DFT results

Ga7Se10 [R32], electrons by r2SCAN+SOC -> S at carrier concentration 1e+21 cm⁻³ and T = 300 K -71 μV K⁻¹
tungsten oxide (WO3) [Pbcn], Nb_W, at the chemical potential limit most favorable to the defect by r2SCAN with HSE06 band edges -> defect formation energy ΔH_D,q (q = -1, E_F = E_V) 2.67 eV
intermetallic Mn14FeCo [P4/mmm] by r2SCAN+SOC -> magnetic anisotropy constant K -0.85 MJ/m³, magneto-crystalline anisotropy energy E_MCA -0.073 meV per magnetic atom
intermetallic Pt2Ag6Au [C2/m], 197Au Mössbauer resonance by r²SCAN -> Au Mössbauer ΔE_Q 1.34 mm/s, main component V_zz of the EFG tensor at Au 12.7 ×10²¹ V/m², η_Q(Au) 0.04